optB88-vdW//rev-vdW-DF2 predicts that Al(CH₃)₃F on Mo(111) (remark: the same calculation in rev-vdW-DF2 missed its lab check; some starts fell apart, so it may be short-lived) has a formation energy (against Al(s), CH4(g), HF(g) and H2(g)) of -1.75 eV.
optB88-vdW//rev-vdW-DF2 gives the splitting of surface-bound BO into adsorbed boron and oxygen atoms on Al/Ni-terminated NiAl(110) (remark: not checked against measurements) a reaction energy (each species adsorbed separately) of 0.62 eV.
TASK on r2SCAN+rVV10 geometries gives a shorted capacitor of polar (Pca21) HfO2 (001) between Si-ended WSi2(001) electrodes (8 cation planes thick, tetragonal WSi2 strained to fit the film, abrupt single-domain model, polarization counted from cubic fluorite) (remark: the same calculation in HSE06 missed its lab check) an electron barrier (interface that the polarization points away from) of 2.39 eV, an electron barrier (interface that the polarization points toward) of 3.15 eV, a hole barrier (interface that the polarization points away from) of 3.51 eV and a hole barrier (interface that the polarization points toward) of 2.75 eV.
RPBE//rev-vdW-DF2 predicts that the reaction AlHI* → AlI* + H* on Al-terminated Al3Ta(110) (remark: the top lies below the separated reactants or products) has an activation barrier from the adsorbed reactant of 0.46 eV.
HSE06 on r2SCAN geometries predicts that an O atom (of a hydroxyl; neighbours Zn at 2.02 Å (which has 4 O), Ga at 2.16 Å (5 O), In at 2.32 Å (6 O); H at 0.991 Å; 0.99 Å from the defect) at interstitial H (charge +1; as a hydroxyl; nearest metals Zn at 2.4 Å, Zn at 2.5 Å, In at 2.6 Å, Ga at 2.9 Å and In at 3.0 Å) in a-InGaZnO₄ obtained at a quenching rate of 3 K ps⁻¹ (remark: such values missed their lab check; a learned potential made the glass; includes a lasting rearrangement of the glass) has a quadrupole coupling C_Q of ¹⁷O of -4.59 MHz and a field-gradient asymmetry η of 0.73.
transition-state theory on r2SCAN+rVV10 predicts that the etch step (*O)Si(OH)3 + H2O(g) → *OH + Si(OH)4(g) (H2O breaking the last Si-O back bond, with a neighbouring group of the surface as the proton's relay; once the site has reacted with 2 H2O) on α-cristobalite SiO₂(101) surface with 4.9 single silanols/nm² (1.63 nm² cell) (remark: this method missed its lab check on barriers) has a log10 of the rate of crossing the barrier in s⁻¹ (from the gas at 1 Torr, per free site, 250 °C) of -7.2, a log10 of the rate of crossing the barrier in s⁻¹ (from the gas at 1 Torr, per free site, 600 °C) of -4.0, a log10 of the rate constant of crossing the barrier in s⁻¹ (from the adsorbed state, 25 °C) of -13.6, a log10 of the rate constant of crossing the barrier in s⁻¹ (from the adsorbed state, 250 °C) of -2.7 and a log10 of the rate constant of crossing the barrier in s⁻¹ (from the adsorbed state, 600 °C) of 3.0.
GGA-PBEsol predicts that randomly distributed substitutional H on N sites in ZrN (zirconium nitride) in Fm3̄m, cubic (5.8 per 100 lattice sites, or 12% of the N sites) has a density of 7.29 g/cm³ and a volume change from the perfect crystal with as many sites (uncertain by 0.5 points or more) of 0.0 %.
rev-vdW-DF2 predicts that Ta(CH₃)₂Cl adsorbed on the nitrogen-terminated (101̄1) face of epsilon-phase TaN has a shortest bond from adsorbate Ta to surface N of 2.08 Å, a shortest bond from adsorbate Ta to surface Ta of 2.88 Å, a shortest bond from adsorbate C to surface Ta of 2.36 Å, a shortest bond from adsorbate H to surface Ta of 2.10 Å, a Ta-C bond length within the adsorbate of 2.30 Å and a C-H bond length within the adsorbate of 1.14 Å.
r2SCAN-D4//ωB97X-D3(BJ) gives gaseous Ta(NtBu)(NEtMe) (name: (tert-butylimido)(ethylmethylamido)tantalum) an electronic energy of the triplet relative to the singlet of 0.26 eV.
HSE06 on r2SCAN geometries gives an excess Ca atom dissolved in methylated organosilicate (SiCOH), one –CH3 per Si (charge +2, Fermi level at mid-gap, mean over cells' lowest sites) (remark: not checked against measurements; the glass is a bond-switching model) a solution energy (against a free Ca atom) of -2.74 eV.
ωB97M-V//ωB97X-D3(BJ) gives the gas-phase dissociation RuCpMe(CO)2 → RuMe(CO)2 + Cp (remark: not checked against measurements) a bond dissociation energy at 0 K of 4.19 eV.
GGA-PBEsol gives the Σ3 (112)[1-10] symmetric tilt grain boundary in L12 Al3Sc (remark: not checked against measurements) a grain boundary energy of 0.891 J/m².
r²SCAN predicts that a single K atom inserted into an amorphous SiN:H network with 20 at.% H (charge +1, mean over cells) (remark: the glass is a bond-switching model) has a Bader charge of K (at the transition state of migration) of 0.80 e, a net spin moment (at the transition state of migration) of 0 μB, a distance from K to its nearest atom (at the transition state of migration) of 2.27 Å and a strain energy of the glass (at the transition state of migration) of 1.16 eV.
ωB97M-V//ωB97X-D3(BJ) gives the gas-phase dissociation ZrF4(NH3)⁺ (in loosely held pieces) → ZrF4⁺ + NH3 (remark: not checked against measurements) a dissociation energy at 0 K of 4.34 eV.
ωB97M-V//ωB97X-D3(BJ) predicts that the gas-phase dissociative electron attachment e⁻ + HfCl3(dmp) → HfCl3 + dmp⁻ (dmp: 3-dimethylaminopropyl) (remark: not checked against measurements) has a thermochemical threshold energy at 0 K of 4.18 eV.
PBEsol ΔSCF on r2SCAN+rVV10 geometries predicts that a C atom (bonded to 3 H and N; one of 6 alike) of gaseous tris(dimethylamido)indium (In(NMe2)3) (isolated molecule) (remark: its lab check passed, but lacked some of these elements) has a core-level C 1s binding energy (from the vacuum level, calibrated to one measured line) of 290.93 eV and a core-level C 1s binding-energy shift (relative to C bonded to 4 H in gaseous CH4) of 0.09 eV.
r²SCAN predicts that silicon in place of carbon close to where SiO₂ meets the polar surfaces of the 4H polytype of SiC (1.1 Å into the 4H-SiC from interface 1, the Si face, (0001), of 4H-SiC against SiO2, at a site bonded to 4 Si, Fermi level at the VBM of 4H-SiC, against Si and graphite) (remark: one site in one model; not checked against measurements) has a formation energy (charge +2) of 4.09 eV, a formation energy (charge +1) of 3.42 eV and a formation energy (charge 0) of 3.34 eV.
HSE06 on r2SCAN geometries gives the anti-phase boundary on the (110) plane in AlAs (aluminum arsenide) in F4̄3m, cubic (after sliding sideways from the ideal structure, under 3% compressive strain along the plane's normal, counting the work against that constant stress, repeated every 30 Å) (remark: not checked against measurements) a calculated band gap narrowing of 0.503 eV, a valence band edge relative to the perfect crystal's of 0.428 eV, a conduction band edge relative to the perfect crystal's of -0.075 eV and a calculated band gap without the fault of 1.832 eV.
B3LYP-D4/C-PCM gives the second intermediate in the aqueous cleavage of the Y-O bond of Y(OH)2(H2O)-OSi(OH)3 (a cluster model of a silicate of Y) by HF2⁻ (3 further explicit waters, etchant at 1 mol/L, a path on which the metal first binds the new group; at this point: with the bond whole and a new group other than water on the metal) a Y-O distance (bond to the leaving group) of 2.329 Å.
HSE06 ΔSCF on r2SCAN+rVV10 geometries gives an O atom (in Cl2HMoO2; bonded to Mo, and to 2 Si of the surface) of reacted MoO2Cl2 (split into Cl2MoO (on H and Si) and O (on Si)) on hydrogen-passivated Si(111) surface with one H per outermost Si atom (coverage 0.87 per nm²) (remark: not checked against measurements; other products may be lower) a core-level O 1s binding-energy shift (relative to O bonded to Mo in gaseous MoO2Cl2) of -1.94 eV.
r²SCAN predicts that an O atom (bonded to 2 Al at 1.76 to 1.79 Å and 1 Ti at 2.18 Å; 2.1 Å into the amorphous Al2O3 from the electrode's outer plane) in a stack of amorphous Al₂O₃ sandwiched between TiN(001) electrodes (remark: one small model of the interface; the stack has a lower, rebuilt form) has a Bader charge of O (ground state) of -1.64 e and a gain of electrons on the atom with a core hole (in the bands within about 1 eV of the Fermi level) of -0.01.
r2SCAN+rVV10 predicts that the etch step F(g) → F (on the site's own Si), with the surface's Ge-Si (the named bond) parted (the first reaction of F• near the Si-Ge dimer bond of (*Ge)2(*GeF)SiF) on Si0.5Ge0.5(100)-(2×1), with one F on each dimer atom (at a site where one Si atom starts bonded to F at 1.59, Ge at 2.38, Ge at 2.39, Ge at 2.46 Å, 1.22 nm² cell) (remark: one random arrangement of the alloy) has a zero-point correction to the reaction energy (from the separated reactants to the product) of 0.06 eV.
PBEsol + dilute-defect thermodynamics with r2SCAN vibrations gives Al vacancy in Cu3Al in Pmmn (with the a axis shorter than b) (remark: the same calculation in r2SCAN missed its lab check on diffusion in compounds) a log10 of the equilibrium concentration per lattice site at 400 °C (stoichiometric crystal) of -12.1, a log10 of the equilibrium concentration per lattice site at 400 °C (0.2 at.% excess Al) of -12.5 and a log10 of the equilibrium concentration per lattice site at 400 °C (0.2 at.% excess Cu) of -11.7.
scalar-relativistic PBE0 gives a free pair of neutral manganese and krypton atoms (lowest electronic state found, relative to the separate atoms) (remark: not checked against measurements) an interaction energy (3.25 Å apart) of 0.132 eV, an interaction energy (3.5 Å apart) of 0.063 eV and an interaction energy (3.75 Å apart) of 0.025 eV.